Calculated properties

- Si on Ga's site with added H near the interface of Al2O3 on Al0.25Ga0.75N(0001), Al2O3/Al0.25Ga0.75N interface 1, gallium-polar (0001) orientation of the Al0.25Ga0.75N, 3.4 Å into the Al0.25Ga0.75N: TASK (remark: one site in one model; the passivant doesn't stay bonded at the defect; the same calculation in HSE06 missed its lab check) +2/0 trap level above the Al0.25Ga0.75N valence band edge 2.15 eV
- single Ti adatom on monolayer h-BN under 3% of biaxial tension: PBEsol (remark: the same calculation in r2SCAN+rVV10 missed its lab check on metal adatoms; a closer site of lower spin may have been missed) atomic adsorption energy with respect to the isolated atom (negative means binding) -1.308 eV
- Si–O bond of Si(OH)–O at one vertex of a Si4O6 cage (other vertices H), a cluster model of SiO2, cleaved by H3PO4 in water, associative pathway, 3 additional explicit waters, etchant concentration 1 mol/L: B3LYP-D4/C-PCM (remark: this method missed its lab check) free energy rise between the two structures that determine the ωB97M-V barrier (25 °C) 31.4 kJ mol⁻¹
- V_S–2H complex near the a-Al2O3/monolayer MoS2 interface, within 1L MoS2, 1.5 Å away from interface no. 1: HSE06+D3(BJ) (remark: one site in one model) total spin magnetic moment (q = -1) 1 μB, largest atomic Hirshfeld spin population, on Mo, charge state -1 0.70 μB
- reaction Mo((CH3)3CN)2(N(CH3)2)2* → Mo((CH3)3CN)(N(CH3)2)2* + (CH3)3CN* on Mo(321) precovered with 3.0 N(CH3)2 per nm², 1.67 nm² of surface per periodic cell: harmonic transition-state theory on RPBE//rev-vdW-DF2 (remark: the program warned about an electronic state; an adsorbed state may be short-lived; the saddle has no imaginary mode on a rigid slab; may be too fast, as any rise to the separated fragments isn't counted; the reactant is unbound in this method, so this means little) log10(kf/s⁻¹) at 200 °C -73.4, log10(kf/s⁻¹) at 300 °C -59.8, log10(kf/s⁻¹) at 400 °C -50.2
- ZrSiO4 (I41/amd), P on Si's site next to P on Si's site, charge +1, spin 1/2, about Cs symmetry, nucleus: Zr with 8 O at 2.18 to 2.37 Å, with the most spin: DD-PBE0 on HSE06 geometries (remark: hardly checked against measurements for such a metal; this charge is never the stable one; the orbital term is left out, and may be large; the isotropic part lacks core polarization) ⁹¹Zr anisotropic hyperfine coupling constant b (A∥ = a + 2b) 27.9 MHz
- gas-phase oxidative addition of CH3OH to IrH(PF3)3 to form IrH2(CH3O)(PF3)3: PW6B95-D3(BJ)//ωB97X-D3(BJ) (remark: the same calculation in ωB97M-V missed its lab check on activation energies; the saddle lies below the product; strong spin-orbit coupling is left out) enthalpy of activation at 298 K (singlet pathway, from separated reactants) 99.7 kJ mol⁻¹
- pre-reactive complex for the silylation reaction AlF3 + Si2Cl6 → Al(SiCl3)F2 + SiCl3F in the gas phase, singlet state: PW6B95-D3(BJ)//ωB97X-D3(BJ) (remark: not checked against measurements) enthalpy at 298 K with respect to the infinitely separated reactants -57.0 kJ mol⁻¹
- SiH4* + F* → SiH3* + HF* on Si-terminated tetragonal WSi2(112) at a precoverage of 16.9 F/nm², 1.24 nm² of surface per periodic cell: harmonic transition-state theory on rev-vdW-DF2 (remark: this method missed its lab check on clean surfaces' barriers; the surface itself rearranges; the layer rearranges into a higher form than its reference, and a lower one may exist; the layer has a lower arrangement that the search missed; may include a further rebuilding of the surface) 300 °C reverse rate constant per site at unit coverages, log10(k/s⁻¹) -0.4
- hydroxylated w-ZnO(0001) with a bridging OH coverage of 5.6 nm⁻², surface Zn atom (bonded to 4 O; 1.2 Å below the adsorbate-free surface's top heavy atom; one of 5 alike) beside reacted SiHMe3 (split into C3H9Si (on O) and H (on Zn)), areal coverage of 0.92 per square nanometer: r2SCAN ΔSCF on r2SCAN+rVV10 geometries (remark: its lab check passed, but had no case like this; the slab has an unscreened polarization field; the slab's own field lowers the top's lines by roughly 0.2 eV against the substrate's; its calibration, in a metal, may not carry over; other products may be lower) Zn 2p3/2 binding energy (referenced to the vacuum level of the adsorbate-free surface, calibrated to one measured line) 1024.61 eV
- tetragonal strontium titanate (I4/mcm), W at the Ti position, charge +1, spin 1/2, about C1 symmetry, nucleus: Ti with 6 O at 1.88 to 2.03 Å, 3.95 Å from the atom with the most spin: PBEsol on HSE06 geometries (remark: hardly checked against measurements for such a metal; much of the isotropic part may be the PAW potential's error; some of the distortion may be the host's own; the orbital term is left out, and may be large) ⁴⁷Ti isotropic hyperfine coupling constant 3.00 MHz
- coherent epitaxial film of Al0.25Ga0.75N on the (0001) surface of GaN, Al atom (bonded to 3 N at 1.87 to 1.90 Å; 1.9 Å from the defect's centre; 6.2 Å into the Al0.25Ga0.75N from the interface at the N face (000-1) of GaN) at an N vacancy (charge 0; spin moment 1 μB; 6.1 Å into the Al0.25Ga0.75N from the interface at the Ga face (0001) of GaN) in a stack: r2SCAN ΔSCF on HSE06 geometries (remark: atoms' shifts narrowly missed their lab check; one small model of the interface; the alloy is an ordered stand-in; the mean of any spin-split line; includes a move of the unpaired electrons, which photoemission may not show; the frozen core made Al's shifts 12% off in test molecules) ΔBE (Al 2p, same atom, with defect minus without) -0.01 eV
- Ni(CH3CH(CH3)NC(CH3)NC(CH3)CH3)* on Al-terminated NiAl(100): rev-vdW-DF2 nickel–nitrogen bond length in the adsorbate 1.89 angstrom
- single Bi adatom on bare C54-TiSi2(001), adsorbate–surface reactions permitted: PBEsol (remark: the same calculation in r2SCAN+rVV10 missed its lab check; it reacts with the surface, and a lower structure may well be missing; the thin slab distorts; the surface is metastable, as it has a lower form) E_bind vs. free atom (> 0 if bound) 3.94 eV
- alpha-Al2O3 (R-3c), N on O's site next to Zn on Al's site, in its lowest form at each charge: DD-r2SCAN (remark: the supercell may bias an open shell's anisotropy; not checked against measurements) strain derivative of the formation energy in charge state 0 under tensile biaxial strain in the (001) plane -209 meV/%, rate of change of the formation energy with uniaxial-stress tensile strain along [100], q = 0, lowest value over orientations -98 meV/%, strain sensitivity of the defect formation energy under [100] uniaxial tensile stress, signed maximum over orientations (q = 0) -58 meV/%
- gaseous AsH2(OEt), name: ethoxyarsine: binary-encounter-Bethe (BEB) theory on G0W0 levels//ωB97X-D3(BJ) (remark: not checked against measurements) electron energy at the peak of the ionisation cross section 72 eV
- trigonal lithium niobate, Co at the Nb position: r²SCAN (remark: this charge state isn't settled) Bader charge of the Co atom in charge state +5 1.70 e, Bader charge of the Co atom in charge state +3 1.68 e, Bader charge of the Co atom in charge state +1 1.83 e, Bader charge of the Co atom in charge state 0 1.79 e, Bader charge of the Co atom in charge state -1 1.73 e, Bader charge of the Co atom in charge state -2 1.57 e
- the reaction HCl* → Cl* + H* on Al/Rh-terminated RhAl(110) precovered with 8.9 O per nm², 1.01 nm² cell: r2SCAN+rVV10//rev-vdW-DF2 (remark: the same calculation in rev-vdW-DF2 missed its lab check on clean surfaces' barriers; the surface itself rearranges; the saddle has no imaginary mode on a rigid slab; may include a further rebuilding of the surface; the top lies below the separated reactants or products) reverse barrier height, Eb,rev, from products at infinite separation on the surface 1.51 eV
- AlN(0001) surface with three F atoms per four surface Al atoms, N atom (bonded to H and 2 C, and to Al of the surface; donating 2 H bonds to F) of intact adsorbed HNMe2, areal coverage of 1.00 per square nanometer: PBEsol ΔSCF on r2SCAN+rVV10 geometries (remark: not checked against measurements; the slab has an unscreened polarization field; a bond of the surface opens) core-level N 1s binding-energy shift relative to N bonded to H and 2 C in gaseous HNMe2 1.27 eV
- 4H-silicon carbide, Mg at the Si position complexed with vanadium at the Si position, 4H polytype, charge +1, spin 1, on the hexagonal site of Si and the quasi-cubic site of Si, about Cs symmetry, nucleus: Mg with 4 C at 2.09 to 2.16 Å, part of the defect, 2.12 Å from the atom with the most spin: PBEsol on HSE06 geometries (remark: the isotropic part lacks core polarization) isotropic part of the ²⁵Mg hyperfine tensor 2.95 MHz, b(²⁵Mg) = (A∥ − a)/2 1.23 MHz
- a-In–Ga–Zn–O with cation ratio In:Ga:Zn = 2:3:1, O atom (bonded to 1 In and 3 Ga; 2.86 Å from the defect) at an O vacancy holding two H (charge 0; as two H on metals; the missing O was bonded to 1 In, 2 Ga and 1 Zn; nearest metals Ga at 2.0 Å, Ga at 2.2 Å, In at 2.3 Å, Zn at 2.8 Å and Ga at 3.4 Å): r²SCAN (remark: such values missed their lab check; a learned potential made the glass) ¹⁷O quadrupolar coupling constant C_Q -2.71 MHz, quadrupolar asymmetry 0.82
- palladium silicide (Pd2Si) (P-62m), B bound to the Si vacancy, energetically preferred site on the Si sublattice: r²SCAN (remark: not checked against measurements; includes the vacancy's move to another kind of site) log10 of the vacancy concentration per host atom required to trap 50% of the B at 100 °C -21.7, log10 of the vacancy concentration per host atom required to trap 50% of the B at 400 °C -12.2, log10 of the vacancy concentration per host atom required to trap 50% of the B at 800 °C -7.8
- additional C atom in a-Ru72B28, single cell, most stable site, Ru neighbors at 1.96, 2.02, 2.03, 2.06, 2.26, 2.37 Å, ZPE not included: RPBE on rescaled r2SCAN geometries (remark: not checked against measurements; a site's energy may be too low, if the glass itself settled; a most stable site has a host atom moved to another place, and a lower one may have been missed; a learned potential made the glass) Es at the most stable site per atom (diamond reference) 0.15 eV
- Si-N bond rupture at SiF2-NH in the SiF2NH(SiH2NH) ring by F⁻ in aqueous solution, as a cluster model of SiN_x, associative pathway, 3 additional explicit waters, etchant concentration 1 mol/L: r2SCAN-D4/SMD//B3LYP-D4 (remark: this method missed its lab check; no saddle was found, so a constrained structure stands in for it) ΔG(TS3, Si–N cleavage) vs. separated reactants at 25 °C -8.9 kJ mol⁻¹
- I transfer from adsorbed SiF2I to the Mo/Si-terminated tetragonal MoSi2(110) surface to give SiF2* and I*: optB88-vdW//rev-vdW-DF2 (remark: not checked against measurements) reaction energy for separately adsorbed reactants and products 0.15 eV
- Ge(111) with one F bonded to every outermost Ge atom, etch step (*Ge)3GeF + H2O(g) → (*Ge)3Ge(OH) + HF(g) (H2O replacing F), simulation cell with a 1.25 nm² cross-section parallel to the surface: r2SCAN+rVV10 equilibrium length of the newly formed Ge-O bond in the optimized product structure 1.77 angstrom
- RhCl3* scission to RhCl2* + Cl* on Si-terminated RhSi (011) (MnP structure type, axis convention b < a < c) precovered by 8.2 I nm⁻², 1.58 nm² of surface per periodic cell: RPBE//rev-vdW-DF2 (remark: the layer rearranges into a higher form than its reference, and a lower one may exist; the saddle has no imaginary mode on a rigid slab) energy barrier for the surface reaction from the adsorbed initial state 0.53 eV
- dissociation of adsorbed Si2Cl6 into 2 adsorbed SiCl3 on the Si-terminated NbSi2(10-12) surface precovered with 13.7 F per nm², 1.53 nm² of surface per periodic cell: harmonic transition-state theory on optB88-vdW//rev-vdW-DF2 (remark: the same calculation in rev-vdW-DF2 missed its lab check on clean surfaces' barriers; the barrier may be too high, as the path starts above the reactants' lowest state; the surface itself rearranges; the layer rearranges into a higher form than its reference, and a lower one may exist; may include a further rebuilding of the surface; no saddle, and the path may rise further; may be too fast, as any rise to the separated fragments isn't counted) log10 of the probability of reaction per impinging gas molecule at 300 °C, provided the layer does not block it -25.5
- amorphous In-Ga-Zn oxide (In:Ga:Zn = 4:2:3), O atom (bonded to 2 In and 1 Ga; 3.09 Å from the defect) at an O vacancy holding one H (charge -1; as H on metal; the missing O was bonded to 2 In and 1 Ga; nearest metals In at 1.8 Å, In at 1.8 Å, Ga at 2.1 Å, In at 3.1 Å and Ga at 3.2 Å): LAK on r2SCAN geometries (remark: such values missed their lab check; a learned potential made the glass; it may ionize in a larger cell; metals trap two of the electrons, and in HSE06 such forms are almost never as stable as charge +1) ¹⁷O quadrupolar coupling constant C_Q 4.86 MHz
- tantalum carbide (TaC) (Fm-3m), Sn at the Ta position: r²SCAN Sn Bader charge 1.83 e, local magnetic moment on Sn 0 μB, relaxation volume ΔV_rel 4.4 Å^3, shortest Sn-C interatomic distance 2.26 angstrom
- cobalt (Co) (Fm-3m), foreign Sn atom on the (111) crystal face, stepped (332) slab, no reconstruction, step type: B (close-packed, triangular microfacet), terrace width: 11.3 Å, coverage: 1 Sn per 7.3 Å of step, adatom site: terrace hcp: PBEsol perpendicular distance d⊥ above the bulk-terminated terrace 2.06 angstrom, shortest Sn-Co interatomic distance 2.56 angstrom
- pentatitanium trisilicide (Ti5Si3) (P63/mcm), solute Hf atoms, chemical-potential range limited by precipitation of the pure elements or by vacancies forming spontaneously, without other compounds as competing phases: RPBE on r2SCAN geometries (remark: the same calculation in r2SCAN missed its lab check; this route is in doubt) equilibrium activation energy Q for diffusion via Ti vacancies in the Ti-rich limit, measured from its lowest-energy site 5.38 eV, equilibrium activation energy for diffusion by the Ti vacancy mechanism, relative to its most stable site (Si-rich limit) 4.18 eV